DFT results

low-density amorphous InGaZnO₄ (5.53 g/cm³), Ga atom (bonded to 4 O at 1.82 to 1.87 Å) (the higher in coupling of 2 such), pristine, quenched model 2 | r2SCAN with semicore states (remark: such values missed their lab check; a learned potential made the glass) | ⁷¹Ga C_Q: -13.9 MHz
amorphous 2:1:2 indium-gallium-zinc oxide, Ga atom (bonded to 4 O; to 5 O without the defect; 2.69 Å from the defect) at an O vacancy holding one H (charge -1; as H on metal; the missing O was bonded to 2 In and 2 Zn; nearest metals Zn at 2.0 Å, In at 2.1 Å, In at 2.3 Å, Zn at 2.4 Å and Ga at 2.7 Å) | LAK on r2SCAN geometries (remark: such values missed their lab check; a learned potential made the glass; it may ionize in a larger cell; metals trap two of the electrons, and in HSE06 such forms are almost never as stable as charge +1) | ⁷¹Ga C_Q: -25.8 MHz
amorphous Ga₂O₃ (a-Ga₂O₃), Ga atom (bonded to 6 O at 1.89 to 2.14 Å), pristine, quenched model 4 | HSE06 on r2SCAN geometries (remark: such values missed their lab check; a learned potential made the glass) | ⁷¹Ga C_Q: -17.6 MHz
amorphous In-Ga mixed oxide with a molar In-to-Ga ratio of 1:2, Ga atom (bonded to 4 O at 1.83 to 1.89 Å) (the higher in coupling of 2 such), pristine, quenched model 1 | HSE06 on r2SCAN geometries (remark: such values missed their lab check; a learned potential made the glass) | ⁷¹Ga C_Q: 22.1 MHz
amorphous In-Ga mixed oxide with a molar In-to-Ga ratio of 1:1, Ga atom (bonded to 4 O; 2.60 Å from the defect) at an O vacancy (charge +2; the missing O was bonded to 2 In and 1 Ga; nearest metals In at 2.1 Å, In at 2.4 Å, Ga at 2.6 Å, Ga at 3.6 Å and In at 3.7 Å) | HSE06 on r2SCAN geometries (remark: such values missed their lab check; a learned potential made the glass; includes a lasting rearrangement of the glass) | ⁷¹Ga C_Q: 21.7 MHz
amorphous 1:3:2 indium-gallium-zinc oxide, Ga atom (bonded to 5 O; to 6 O without the defect; 2.15 Å from the defect) at an O vacancy (charge +2; the missing O was bonded to 2 In, 1 Ga and 1 Zn; nearest metals In at 2.1 Å, Ga at 2.2 Å, Zn at 2.5 Å, Zn at 3.6 Å and In at 3.6 Å) | HSE06 on r2SCAN geometries (remark: such values missed their lab check; a learned potential made the glass) | ⁷¹Ga C_Q: 26.8 MHz
amorphous 2:2:1 indium-gallium-zinc oxide, Ga atom (bonded to 4 O at 1.84 to 1.91 Å), pristine, quenched model 2 | LAK on r2SCAN geometries (remark: such values missed their lab check; a learned potential made the glass) | ⁷¹Ga C_Q: 15.8 MHz
amorphous In-Ga-Zn oxide (In:Ga:Zn = 2:1:1), Ga atom (bonded to 4 O at 1.83 to 1.91 Å), defect-free, quenched sample 6 | HSE06 on r2SCAN geometries (remark: such values missed their lab check; a learned potential made the glass) | ⁷¹Ga C_Q: -16.0 MHz